pyrochlore Y2Ti2O7 (Fd-3m) was studied in r²SCAN, where its mass of Si taken up in step 1 relative to initial sample mass equals 4.0 %.
Within PET-MAD, in a cluster expansion on structures that the potential relaxed and DFT didn't, Pd2PtCu (Cmmm) (pair: Cu Pt) is found to have an order–disorder transition temperature from an MLIP-based cluster expansion of 870 K, a complete disordering temperature (MLIP-based cluster expansion) of 880 K, a cluster-expansion antisite content at 1000 K based on a machine-learning force field of 50 % and an ordering energy from an MLIP-based cluster expansion of 24 meV per atom.